Simulation summary

- gaseous IrF2Cl, name: chlorodifluoroiridium: binary-encounter-Bethe (BEB) theory on G0W0 levels//ωB97X-D3(BJ) (remark: not checked against measurements) electron-impact ionization rate constant (Maxwellian EEDF, Te = 2 eV) 1.9e-16 m³/s, electron-impact ionization rate constant (Maxwellian EEDF, Te = 3 eV) 1.8e-15 m³/s, electron-impact ionization rate constant (Maxwellian EEDF, Te = 5 eV) 1.3e-14 m³/s, electron-impact ionization rate constant (Maxwellian EEDF, Te = 10 eV) 7e-14 m³/s
- Al2SbAs (P-4m2), O_i, ordered alloy: r2SCAN+rVV10 with HSE06 band edges (remark: a lower state may be missing) ZPL energy for hole capture by the -2 charge state 0.91 eV, Franck–Condon shift for hole capture at charge -2 0.25 eV, classical nonradiative hole-trapping barrier (defect charge -2 before capture) 0.42 eV
- monoclinic gallium oxide, H_i-N_O associate, O sublattice position coordinated by 3 Ga atoms, mean separation 1.87 Å, total spin magnetization 1 μB (charge state +1), 0 μB (charge state 0), metastable state of the +1 defect: DD-r2SCAN (remark: one charge is never the lowest (negative U); the host also self-traps holes; such values missed their lab check) Franck-Condon photoionization energy for hole release from charge +1 3.06 eV
- adsorbate-free AlN(10-10), ordered monolayer of the sulfonic acid C6H6O3S (R-SO3H → RSO3* + H*, R = phenyl, H* on a surface anion): BEEF-vdW on rev-vdW-DF2 geometries (remark: not checked against measurements; a small difference, which magnifies errors) reaction energy ΔEr per molecule inserted into the monolayer (from 2.59 to 3.24 molecules/nm², negative if downhill) -4.8 eV, reaction energy ΔEr per molecule inserted into the monolayer (from 3.24 to 4.32 molecules/nm², negative if downhill) -2.7 eV
- β-Si3N4(0001) with 6.0 OH/nm² and 6.0 NH/nm², gain peak (mostly the symmetric C-H stretch of CH3 bonded to Si) in the infrared difference spectrum (after less before, reacting groups only, field normal to the surface, 20 cm-1 line width) of the step O-H* + SiMe3(NMe2) → O-SiMe3* + HNMe2, cell covering 1.5 square nanometres: r2SCAN+rVV10 (remark: such values missed their lab check in r2SCAN+rVV10; the product may have lower forms) harmonic normal-mode frequency 3007 cm⁻¹
- monoclinic ZrO2 (P21/c), Cl on O's site next to Si on Zr's site, in its lowest form at each charge: r2SCAN (remark: not checked against measurements) P_min (q = -1, EF at VBM), lowest principal value of the elastic dipole tensor Pij (P > 0 for expansion) 2.5 eV, middle eigenvalue of the elastic dipole tensor, charge state -1, EF at the valence band maximum (positive for lattice expansion) 6.7 eV, largest eigenvalue of the defect force-dipole tensor at charge -1, with the Fermi level at the valence band edge (positive when the defect expands the lattice) 11.8 eV
- amorphous SiO2 surface with 4.1 OH groups per nm², band of the C-C stretch of CH2 bonded to C and Si (mixed with the C-C stretch of CH3 bonded to C; rock of CH3 bonded to C; one mode per cell) at the reacting site after the step O-H* + O-Si(nPr)Cl2* → (O)2Si(nPr)Cl* + HCl (earlier: Si(nPr)Cl3 binds at O-H and loses Cl as HCl), cell covering 1.5 square nanometres: PBEsol (remark: not checked against measurements; one small patch, and a learned potential made the glass; the product may have lower forms; rough, from few k-points) per-cell infrared absorption intensity summed over x and y in the surface plane 8.7 km/mol
- parallel-plate capacitor of wurtzite-type AlN(0001) with both Pt(111) plates grounded, 8 cation planes thick, fcc Pt strained to fit the film, abrupt single-domain model, with 1/3 H added for each outermost cation at its top interface, polarized away from the top interface: RPBE on r2SCAN+rVV10 geometries (remark: not checked against measurements; an electrode reconstructed; an electrode reconstructed in the reference capacitor) n-type Schottky barrier shift at the top interface with respect to the stoichiometric case -0.11 eV
- amorphous InGaZnO4 surface with 6.9 OH groups per nm², band of the antisymmetric Hf-Cl stretch of Cl bonded to Hf (one mode per cell) at the reacting site after the step O-H* + O-HfCl3* → (O)2HfCl2* + HCl (earlier: HfCl4 binds at O-H and loses Cl as HCl), cell covering 1.2 square nanometres: rev-vdW-DF2 (remark: such values missed their lab check in r2SCAN+rVV10; one small patch, and a learned potential made the glass; the product may have lower forms) harmonic normal-mode frequency 367 cm⁻¹
- ferroelectric orthorhombic hafnium oxide, Mg_Hf, charge -1, spin 1/2, about C1 symmetry, nucleus: Hf with 7 O at 2.02 to 2.24 Å, 2.24 Å from the atom with the most spin: PBEsol on HSE06 geometries (remark: this charge is never the stable one; the electron may be partly the host's own; the isotropic part lacks core polarization) isotropic hyperfine coupling constant of ¹⁷⁷Hf -12.8 MHz, ¹⁷⁷Hf dipolar HFC A_dip (A∥ = A_iso + 2A_dip) 0.06 MHz
- Ga_Si near the SiO2/GaN polar-face interfaces, 1.3 Å into the amorphous SiO2 from interface 2, the N face, (000-1), of GaN against SiO2, at a site bonded to 1 N + 3 O, Fermi level at the VBM of GaN, against α-Ga and Si: HISS (remark: one site in one model; a hybrid's energy for a metal is a doubtful reference; not checked against measurements) defect formation energy E_f for q = +1 2.50 eV, defect formation energy E_f for q = 0 4.49 eV, defect formation energy E_f for q = -1 5.36 eV
- ClO⁻ oxidation of the silicon–hydrogen bond of SiF3-H in aqueous medium, stepwise oxidative pathway, 1 M etchant, 3 added explicit waters: ωB97M-V/C-PCM//B3LYP-D4 (remark: this method missed its lab check; only the oxidant's O transfer was searched, and its Cl transfer may be much faster) ΔG‡ at 25 °C (maximum rise in G from the reactants or any prior on- or off-path minimum) 67.4 kJ mol⁻¹, log10 of the Eyring rate constant per bond (s⁻¹) at 25 °C and 1 M etchant 1.0
- amorphous Ga-Zn-O with Ga:Zn = 1:1, O atom (bonded to 1 Ga and 3 Zn; 3.30 Å from the defect) at an O vacancy (charge 0; the missing O was bonded to 1 Ga and 2 Zn; nearest metals Ga at 1.5 Å, Zn at 1.8 Å, Zn at 2.1 Å, Ga at 2.8 Å and Ga at 3.3 Å): r2SCAN (remark: not checked against measurements; a learned potential made the glass; with the core hole its sign may differ) O 1s binding energy shift without final-state effects, relative to the O average in the defect-free film -0.33 eV, ΔEB(O 1s, initial state) with respect to the same site in the defect-free cell 0.00 eV
- Al3Hf (I4/mmm), TiAl3-type (D0_22), 0.2 at.% Al-rich: RPBE + transition-state theory with r2SCAN vibrations (remark: the same calculation in r2SCAN missed its lab check on diffusion in compounds; a lower path may exist) activation energy for net-transport (non-tracer) diffusion of Al in the basal plane at 300 °C 1.53 eV, common logarithm of the basal-plane net-transport diffusivity (not the tracer value) of aluminum in cm²/s at 100 °C -23.8, common logarithm of the basal-plane net-transport diffusivity (not the tracer value) of aluminum in cm²/s at 300 °C -16.6, common logarithm of the basal-plane net-transport diffusivity (not the tracer value) of aluminum in cm²/s at 400 °C -14.6
- amorphous In-Zn-O with In:Zn = 1:2, Zn atom (neighbours O at 1.92, 1.92 and 1.94 Å; nearest metal Zn at 2.86 Å; 2.52 Å from the defect) at an O vacancy (charge +2; the missing O was bonded to 1 In and 3 Zn; nearest metals Zn at 2.0 Å, Zn at 2.1 Å, Zn at 2.5 Å, In at 2.8 Å and In at 2.9 Å): HSE06 ΔSCF on r2SCAN geometries (remark: not checked against measurements; a learned potential made the glass; includes a lasting rearrangement of the glass; without the cell's charged background, about 0.2 eV higher per unit of positive charge) ΔBE(Zn 2p) relative to the Zn mean in the defect-free film 0.88 eV
- 2H-MoSe2 (P63/mmc) with Mn on 4.17% of the Mo sites (6.7×10²⁰ cm⁻³), bulk layered crystal, periodic array of neutral dopants, at the undoped r2SCAN+rVV10 lattice, site symmetry mm2, no spin-orbit coupling: LAK on r2SCAN+rVV10 geometries (remark: not checked against measurements; another form is close in energy, and other methods may prefer it) energy shift of the bottom of the conduction band on doping, with the cores of the host atoms lined up 0.016 eV, spectral weight PKm(k) of the conduction band edge state 70 %, Mn character of the CBM 0.6 %, CBM exchange splitting ΔEex (minority − majority) -0.070 eV
- diffusion of the pair of substitutional Cl and a vacancy on Ru sites along the Σ5 (310)[001] symmetric tilt grain boundary in CsCl-type RuAl: PBEsol (remark: not checked against measurements; a path might leave an antisite behind) excess migration barrier over bulk for the easiest direction -0.95 eV, migration barrier in the easiest direction minus the bulk's, plus the segregation energy -3.45 eV
- bare Ta(110), surface Ta atom (bonded to 10 Ta, and to Cl and Hf of the adsorbate; 0.1 Å below the adsorbate-free surface's top heavy atom; one of 2 alike) beside intact adsorbed HfCl4, coverage 0.81 per nm²: r2SCAN on r2SCAN+rVV10 geometries (remark: partly dissociated, with a bond stretched by over 18%) ground-state q_Bader(Ta) 0.05 e, Q_Bader of Ta (final state, incl. core-hole charge) -0.71 e
- HZO (HfZrO4) (Pc), Sb_Hf, total magnetization (μB): 1 for q = -2, 0 for q = -3, metastable minimum for q = -2: HISS (remark: one charge is never the lowest (negative U); the same atoms are lower as another defect; such values missed their lab check) reorganisation energy λ for q = -2, starting at the q = -3 equilibrium geometry 1.04 eV, Huang–Rhys factor S for relaxation in charge state -2 from the geometry of charge state -3 45, effective mode energy in charge state -2, one-dimensional -2/-3 configuration coordinate 18 meV, reorganisation energy λ for q = -3, starting at the q = -2 equilibrium geometry 1.35 eV, Huang–Rhys factor S for relaxation in charge state -3 from the geometry of charge state -2 52, effective mode energy in charge state -3, one-dimensional -2/-3 configuration coordinate 22 meV
- diffusion of the interstitial H in bulk RhAl: PBEsol (remark: the same calculation in r2SCAN missed its lab check) migration energy 0.35 eV
- amorphous In-Ga-O with In:Ga = 1:2, Ga atom (neighbours O at 1.86, 1.91 and 1.96 Å; nearest metal In at 3.08 Å; 1.82 Å from the defect) with the most spin in its sphere at an O vacancy with one H 3.7 Å away (charge 0; as H on metal; the missing O was bonded to 3 Ga; the metals nearest to the vacant site are Ga at 1.8 Å, Ga at 1.9 Å, In at 2.7 Å, Ga at 2.9 Å and Ga at 3.8 Å): HSE06 on r2SCAN geometries (remark: a learned potential made the glass; this form is never the stable one in HSE06) s-orbital spin population in the atom's PAW sphere 0.138 electrons, p-projected spin density integrated over the atomic PAW sphere 0.104 electrons, d-orbital spin population in the atom's PAW sphere 0.004 electrons
- TaCl5/monolayer WS2, freestanding, molecular adsorbate, areal density 0.72 nm⁻²: r2SCAN+rVV10 (remark: not checked against measurements) E_ads (negative for stable adsorption) -0.45 eV
- Sb_2 on Ru(0001) with every fcc hollow filled by H, lowest-lying isomer found, unreacted with the support: RPBE (remark: the same calculation in r2SCAN+rVV10 missed its lab check) average binding energy per atom of the supported cluster, free-atom reference (positive = bound) 2.56 eV
- the aqueous cleavage of the Al-O bond of Al(OH)2(H2O)-OSi(OH)3 (a cluster model of a silicate of Al) by HF, 3 further explicit waters, etchant at 1 mol/L, a path on which the metal first binds the new group: ωB97M-V/C-PCM//B3LYP-D4 (remark: this method missed its lab check; the metal has fewer neighbors than in many solids, so may react far more easily than its film; the metal may hold too few waters; ωB97M-V's barriers on metals are below measured ones; forms with a further bridge, which can be much lower, were left out) log10 of the Eyring rate constant per bond (s⁻¹) at 25 °C and 1 M etchant 4.3